Calculated properties

At the r2SCAN+rVV10 level, a bilayer of GaSe-type Ga2SeTe (Se-Ga-Ga-Te from the bottom) on ZrSe2 with its upper layer shifted 7/12 of the cell's long diagonal from AbC CaaC stacking (letters read from the bottom, capitals for anions, all layers strained to one lattice, AbC AbbA stacking at 1/3) (remark: not checked against measurements) shows an energy relative to AbC AbbA stacking of 22.27 meV per unit cell, an interlayer spacing between the facing atomic planes of 3.299 Å and an electrostatic potential step (vacuum above minus below) of 369.6 mV.